Calculated properties

LAK on r²SCAN geometries run on a-InGaZnO4 at a low density of 5.53 g/cm³, O atom (bonded to 1 Ga and 2 Zn; 2.83 Å from the defect) at an O vacancy holding one H (charge +1; as H on metal; the missing O was bonded to 2 In and 1 Ga; nearest metals Ga at 2.0 Å, In at 2.1 Å, In at 2.7 Å, Ga at 3.0 Å and Zn at 3.3 Å) (remark: such values missed their lab check; a learned potential made the glass) finished: electric quadrupole coupling constant C_Q of the O-17 nucleus = 4.67 MHz